Q: What does PBEsol+D3(BJ) give for Cd8Mg2S6Te3Se (space group #6) (remark: doubtful: it includes the strain energy of another functional's geometry)?
A: The mixing enthalpy with respect to R3m MgCd4S3Se2 and R3m MgCd4S3Te2 is 5.666 meV/atom.